Calculated properties

formula  space group  case  method  calculated density [g/cm3]  volumetric strain with respect to the ideal crystal with an equal number of sites (error bar of at least 0.5 percentage points) [%]
cubic W  No. 229  silver atoms randomly occupying tungsten lattice sites, defect-to-lattice-site ratio 3.0:100  DFT (PBEsol)  19.4  0.1
hexagonal Ru  No. 194  magnesium atoms randomly occupying ruthenium lattice sites, defect-to-lattice-site ratio 12.0:100  DFT (PBEsol)  11.2  2.5
cubic Mo  No. 229  arsenic atoms randomly occupying molybdenum lattice sites, defect-to-lattice-site ratio 3.0:100  DFT (PBEsol)  10.4  -0.3
cubic Cu  No. 225  titanium atoms randomly occupying copper lattice sites, defect-to-lattice-site ratio 2.9:100  DFT (PBEsol)  9.16  1.6